Computed values

| formula | space group | case | theory | remark | result |
|---|---|---|---|---|---|
| a stack of α-In2Se3-type Ga2Se3 (fourfold side up), α-In2Se3-type Ga2Se3 (fourfold side down) and α-In2Se3-type Ga2Se3 (fourfold side up) (bottom to top) in AcBbA BcCaB CbAaC stacking | - | sites lettered from the bottom, anions in capitals | LDA | not checked against measurements | valence band maximum relative to the vacuum above -4.876 eV; conduction band minimum relative to the vacuum above -4.180 eV |
| carbon | Fd-3m | chlorine interstitial (Cl(i)), charge -1 | r²SCAN | - | on-site force constant of Cl (softest direction) 16.4 eV/Å²; on-site force constant of Cl (intermediate direction) 51.0 eV/Å²; on-site force constant of Cl (stiffest direction) 93.5 eV/Å² |
| the gas-phase dissociative electron attachment e⁻ + Ga(dmae) → Ga⁻ + dmae | - | dmae: 2-dimethylaminoethoxo | ωB97M-V//ωB97X-D3(BJ) | not checked against measurements; an atom's spin-orbit lowering may be too small | thermochemical threshold energy at 0 K 4.21 eV |
| low-density amorphous SiO2 network | - | one Ne atom, at one cell's lowest site, centred 3.05 Å from the nearest atom of the undisturbed glass, closest contact Ne to O 3.06 Å, at rest | r2SCAN+rVV10 | the glass is a bond-switching model | Bader charge of Ne -0.01 e; largest displacement of an atom of the glass 0.01 Å; strain energy of the glass 0.00 eV |
| gaseous SnCl4(NMe3) | - | name: tetrachloro(trimethylamine)tin | B2GP-PLYP-D3(BJ)//ωB97X-D3(BJ) | not checked against measurements | vertical ionization energy 10.56 eV; adiabatic ionization energy (the cation is in loosely held pieces) 8.26 eV; vertical electron affinity 0.93 eV; adiabatic electron affinity 2.09 eV; anion vertical detachment energy 3.08 eV |
| amorphous InGaZnO4 with a low mass density of 5.24 g cm⁻³ | - | O atom (bonded to 1 In, 1 Ga and 1 Zn; 2.37 Å from the defect) at interstitial H (charge -1; as a hydroxyl; nearest metals Zn at 2.5 Å, In at 2.7 Å, In at 2.7 Å, Zn at 3.1 Å and In at 3.3 Å) | LAK on r2SCAN geometries | such values missed their lab check; a learned potential made the glass; it may ionize in a larger cell; metals trap two of the electrons, and in HSE06 such forms are almost never as stable as charge +1; includes a lasting rearrangement of the glass | quadrupole coupling C_Q of ¹⁷O 4.31 MHz |
| gas-phase conversion of MoO2Br2 to MoO2(SiH3)Br via silylation by SiH4 with release of HBr | - | - | transition-state theory with Eckart tunneling on ωB97M-V//ωB97X-D3(BJ) | not checked against measurements | log10 of the reaction probability per collision (100 °C, high-pressure limit) -26.7; log10 of the reaction probability per collision (200 °C, high-pressure limit) -21.8; log10 of the reaction probability per collision (300 °C, high-pressure limit) -18.5; log10 of the reaction probability per collision (400 °C, high-pressure limit) -16.2 |
| baddeleyite-type hafnium(IV) oxide | - | strontium–hydrogen defect pair (Sr(Hf)–H(i)), net spin 1 μB at charge 0 and 0 μB at charge -1 | HSE06 | one charge is never the lowest (negative U); such barriers missed their lab check, and real ones can be far lower | classical capture barrier from the configuration-coordinate curves (electron capture at charge 0) 1.22 eV |
| gaseous Mo(CO)4(PMe3)⁻ | - | anion of: tetracarbonyl(trimethylphosphine)molybdenum | ωB97M-V//ωB97X-D3(BJ) | - | ground-state spin multiplicity 2 |
| WF5(NH2)(g) dissociating to WF5(g) and NH2(g) | - | - | ωB97M-V//ωB97X-D3(BJ) | not checked against measurements | bond dissociation energy at 0 K 3.23 eV |
| bare Cu(110) | - | (dimethylamino)trimethylsilane adsorbed, 1.08 nm² cell | r2SCAN+rVV10 | - | shortest distance from the molecule's N to the surface's Cu 2.16 Å; elongation of the molecule's most stretched Si-N bond on adsorption 4 %; net Bader charge of the adsorbed molecule 0.00 e |
| gas-phase dissociation V(vinyl)Cl3 → VCl3 + C2H3 | - | - | r2SCAN-D4//ωB97X-D3(BJ) | not checked against measurements | bond dissociation energy at 0 K 2.28 eV |